HSE06 predicts that CsNO$_2$ in P3$_1$21 has a calculated bandgap energy of 4.29 eV.
r2SCAN gives ScZnGa4 in Immm an unscreened Drude plasma frequency ħω_p of 6.36 eV, a minimum Drude plasma frequency over polarization directions of 5.92 eV, a lowest plasmon energy ħω_pl of 14.17 eV, a quasi-static Q$_{LSPR}$ (−ε$_1$/ε$_2$) at 633 nm of 0.36, an opaque-surface solar absorptance α$_{sol}$ of 28 % and a visible light transmission (VLT) through a 10 nm film of 12 %.
r2SCAN gives La$_2$Zn$_7$Al in P$\bar{4}$m2 an average La Bader charge of 1.49 e, an average Zn Bader charge of -0.52 e and an average Al Bader charge of 0.63 e.
r2SCAN+rVV10 gives Rb$_2$U$_3$Po$_6$ in C2/m a spin polarization of the current of 100 %.
r2SCAN predicts that Sr2MgPt3Zn4 in P-4m2 has a platinum 5d occupation number per atom of 9.5, a normalized first moment of the occupied Pt 5d projected density of states about E$_F$ of -3.09 eV, a zinc 3d occupation number per atom of 10 and a normalized first moment of the occupied Zn 3d projected density of states about E$_F$ of -7.38 eV.
r2SCAN gives Ti$_2$NiC in Cmcm a ΔE$_f$ of -0.65 eV atom⁻¹.
r2SCAN gives CaMg4Zn2 in P42/mnm an intensity reflection coefficient at 450 nm of 76 %, an intensity reflection coefficient at 550 nm of 80 %, an intensity reflection coefficient at 633 nm of 80 % and an intensity reflection coefficient at 650 nm of 81 %.
r2SCAN predicts that Y$_4$C$_5$ in Pbam has an unscreened Drude plasma frequency ħω_p of 3.30 eV, a minimum Drude plasma frequency over polarization directions of 2.60 eV, a lowest plasmon energy ħω_pl of 12.66 eV, an opaque-surface solar absorptance α$_{sol}$ of 59 %, a visible light transmission (VLT) through a 10 nm film of 52 % and an energy width ΔE of the hyperbolic window of 0.00 eV.
r2SCAN predicts that FeRh$_6$Ga$_5$ in Cmmm has a plasma frequency ω$_p$ of 2.44 eV, a square root of the mean-square Fermi velocity of 3.11 ×10⁵ m/s, a figure of merit ρ$_{0λ}$ of 29.3 ×10⁻¹⁶ Ω m², a plasma frequency along the direction where it is lowest of 1.89 eV, a maximum plasma energy ħω_p of 2.91 eV and a best-axis ρλ of 23.9 ×10⁻¹⁶ Ω m².
r2SCAN+U predicts that CoFeCrO$_4$ in Imma has a second-order elastic constant C$_{11}$ of 302 GPa, a second-order elastic constant C$_{12}$ of 128 GPa, a second-order elastic constant C$_{13}$ of 160 GPa, a second-order elastic constant C$_{22}$ of 331 GPa, a second-order elastic constant C$_{23}$ of 155 GPa and a second-order elastic constant C$_{33}$ of 281 GPa.
r2SCAN gives ZrCoC in P$\bar{6}$2m a ΔE$_f$ of -0.33 eV atom⁻¹.
r2SCAN gives Ba2Mg3Pd2 in C2/m an atomic volume of 27.4 A^3/atom.
r2SCAN+rVV10 gives AgSb$_3$ in R$\bar{3}$m a second-order elastic constant C$_{11}$ of 104 GPa, a second-order elastic constant C$_{12}$ of 43.2 GPa, a second-order elastic constant C$_{13}$ of 62.2 GPa, a second-order elastic constant C$_{33}$ of 86.1 GPa, a second-order elastic constant C$_{44}$ of 48.7 GPa and a second-order elastic constant C$_{14}$ of 25.0 GPa.
r2SCAN gives La$_3$Sc$_2$Ge$_3$ in P6$_3$/mcm a lanthanum 5d occupation number per atom of 2.2, a normalized first moment of the occupied La 5d projected density of states about E$_F$ of -1.87 eV, a lanthanum 4f occupation number per atom of 0.1, a normalized first moment of the occupied La 4f projected density of states about E$_F$ of -1.39 eV, a scandium 3d occupation number per atom of 1.7 and a normalized first moment of the occupied Sc 3d projected density of states about E$_F$ of -1.35 eV.
r2SCAN+rVV10 predicts that Li$_2$CdSnBr$_6$ in R3 has a closest Li–Br contact distance of 2.64 Å, a closest Cd–Br contact distance of 2.74 Å and a closest Sn–Br contact distance of 2.93 Å.
r2SCAN gives Fe$_3$Rh in Immm an average Fe Bader charge of 0.27 e and an average Rh Bader charge of -0.80 e.
r2SCAN+rVV10 predicts that Al(OH)$_2$Br·2H$_2$O in C2/c has a closest O–H contact distance of 0.96 Å, a closest Al–O contact distance of 1.85 Å and a closest H–Br contact distance of 2.30 Å.
r2SCAN gives BaCu(TeO$_3$)$_2$ in C2/c a Pugh ratio (K/G) of 2.26, a longitudinal wave velocity of 3.55 km/s, a shear wave velocity of 1.87 km/s, an average elastic wave velocity v$_m$ of 2.09 km/s, a Debye temperature of 239 K and a κ$_{ph}$,min of 0.59 W/m·K.
r2SCAN+rVV10 gives PtSeS in P2$_1$/m a mean Pt Bader volume of 16.9 Å3, a mean Se Bader volume of 22.5 Å3 and a mean S Bader volume of 20.9 Å3.
r2SCAN predicts that SrFeRhP$_2$ in I$\bar{4}$m2 has an atomic volume of 18.1 A^3/atom.
r2SCAN with spin–orbit coupling gives Fr3LaNb2O8 in P-3m1 a spin splitting of the valence band of 0.00 meV, a spin-splitting coefficient α$_{VB}$ of 0.00 eV Å, a conduction-band spin splitting of 0.00 meV and a coefficient α of the linear-in-k spin splitting in the conduction band of 0.00 eV Å.
r2SCAN+U gives Li$_4$Fe$_2$SiO$_7$ in P$\bar{1}$ a density-of-states mass of conduction electrons of 9.7 mₑ, an effective density of states for electrons at T = 300 K of 7.5e+20 per cm³, an energy distance to the next-lowest conduction band with the same spin orientation of 0.08 eV, a hole mass of 2.4 mₑ, a m$_h$* (DOS) of 3.4 mₑ and an effective density of states in the valence band at 300 K of 1.6e+20 per cm³.
r2SCAN predicts that Ti$_8$C$_4$N in R$\bar{3}$m has an EFG V$_{zz}$ (N) of -0.64 ×10²¹ V/m², a nitrogen electric field gradient (EFG) asymmetry parameter of 0.00, a N NQCC (absolute value) of 0.318 MHz and a highest-frequency N NQR line of 0.239 MHz.
r2SCAN predicts that La$_2$CoCuN in P4/mmm has a volume-normalised absorption cross-section of a small spherical particle in water over 400–700 nm of 21 μm²/μm³ and a volume-normalised absorption cross-section of a small spherical particle in water over 700–1350 nm of 6.6 μm²/μm³.